DFT results

compound, space group, system, method, tensile surface stress averaged over directions [N/m]
TiIr(111) slab, Pm-3m, terminated by a half-occupied layer of Ti over Ir, r²SCAN, 2.3
Zr3ZnO(010) slab, Cmcm, terminated by a half-occupied layer of O over Zr, r²SCAN, 1.4
MnFe(BO3)2(102) slab, P-1, terminated by O over O and MnFeB2O2, r2SCAN+U, 2.9
Ta4Rh5(100) slab, I4/mmm, terminated by a half-occupied layer of Ta2Rh over 2 Rh, r²SCAN, 3.2
Rh2TeO6(110) slab, P42/mnm, terminated by 3 O over Rh4Te2O6, r²SCAN, 0.3
thallium tetrathiophosphate (Tl3PS4), Pnma, "(001)-oriented surface, terminated by S over 2 Tl", r2SCAN+rVV10, 0.3
CdGa4As4Se(11-20) slab, R3m, terminated by CdGa4As4Se over CdGa4As4Se, r²SCAN, 0.7
La4Cu3MoO12(001) slab, P21/m, terminated by O over La2MoO5, r²SCAN, 0.3
SrMg11Ag(010) slab, C2/m, terminated by a half-occupied layer of Mg over 2 Mg and 2 Mg, r²SCAN, 0.3
CaSnP(110) slab, P4/nmm, terminated by CaSnP over CaSnP, r2SCAN+rVV10, 0.8
Ba2Cu2FeF12(1-10) slab, P-1, terminated by F over F, r²SCAN, 1.0
rock-salt SrTe, Fm-3m, "(110) surface, ending in half a plane of SrTe over SrTe", r2SCAN+rVV10, 0.4
ScHf4N5(10-110) slab, R-3m, terminated by ScHf4N5 over ScHf4N5, r²SCAN, 4.1
CsSnSe3(010) slab, P-1, terminated by Cs over Se, r2SCAN+rVV10, 0.1
Ba2CaSnS4(111) slab, P2/m, terminated by Ba2CaSnS4 over Ba2CaSnS4, r2SCAN+rVV10, 0.4
Ba2Rh2In3, C2/m, "(20-1) surface, ending in Ba over In", r²SCAN, 1.3
Cd2SeS(102) slab, I-42d, terminated by Cd2SeS over Cd2SeS, r2SCAN+rVV10, 0.2
V4Zn5(110) slab, I4/mmm, terminated by a half-occupied layer of Zn over V2Zn, r²SCAN, 1.4
Pr3TiSb5, P63/mcm, "(10-10) surface, ending in Pr over Sb", r2SCAN+rVV10, 0.5
CaNiAl6(001) slab, P4/mmm, terminated by a half-occupied layer of Ca over Al, r²SCAN, 2.6
tetragonal calcium tungstate(101) slab, -, terminated by CaO over O, r²SCAN, 0.0
Dy2Mo3Si4, P21/c, "(100) surface, ending in Si over Dy", r²SCAN, 2.4
Ba2GaSbS5(011) slab, Pnma, terminated by BaS over SbS2, r2SCAN+rVV10, 0.2
Pb2Ti3O8(31-1) slab, C2/m, terminated by O over O and Ti, r2SCAN+rVV10, 0.4